| Compound | System | Method | Remark | Result |
|---|---|---|---|---|
| clean tungsten (110) surface | reaction Hf(NMe2)4 → Hf(NMe2)3* + NMe2* (Hf(NMe2)4 = tetrakis(dimethylamido)hafnium) at a full inhibitor layer of imidazole (bound by imidazole → C3H3N2* + ½ H2; 6.1 per nm²), less one molecule per cell,, 10 Pa gas pressure, 1.48 nm² cell | transition-state theory on r2SCAN+rVV10 | not checked against measurements; the inhibitors move aside, over an unknown barrier; the product can fall back, so it assumes a further step that takes 1 s; with estimated vibrations | log10 of the net rate per site in s⁻¹, ignoring competing reactions (150 °C) -28.8; log10 of the net rate per site in s⁻¹, ignoring competing reactions (250 °C) -27.1; log10 of the net rate per site in s⁻¹, ignoring competing reactions (350 °C) -25.9 |
| clean cobalt (0001) surface | MoCl5 adsorbed on a full inhibitor layer of butylphosphonic acid (bound by BuPO3H2 → PC4H10O3* + ½ H2; 5.4 per nm²), 1.47 nm² periodic slab model | transition-state theory on optB88-vdW//r2SCAN+rVV10 | not checked against measurements; the adsorbed precursor is ionized, so this holds only at about one per cell; with estimated vibrations | Arrhenius activation energy of molecular desorption (400 °C) 0.86 eV; log10 of the rate constant of molecular desorption in s⁻¹ (250 °C) 8.5; log10 of the rate constant of molecular desorption in s⁻¹ (400 °C) 10.4; log10 of the rate constant of molecular desorption in s⁻¹ (550 °C) 11.6 |